Computed values

r2SCAN meta-GGA predicts that a Ga atom (neighbours O at 1.91, 1.93, 2.05, 2.10 and 2.12 Å; H at 1.76 Å; nearest metal Ga at 2.99 Å; 1.76 Å from the defect) at an O vacancy holding one H (charge -1; as H on metal; the missing O was bonded to 2 In and 1 Ga; nearest metals Zn at 1.5 Å, In at 1.9 Å, Zn at 2.1 Å, Zn at 2.6 Å and Ga at 3.0 Å) in non-crystalline InGaZnO₄ formed by cooling at 270 kelvin per picosecond (remark: such values missed their lab check; a learned potential made the glass; metals trap two of the electrons, and in HSE06 such forms are almost never as stable as charge +1; includes a lasting rearrangement of the glass) has a quadrupole coupling C_Q of ⁷¹Ga of 17.1 MHz and a field-gradient asymmetry η of 0.53.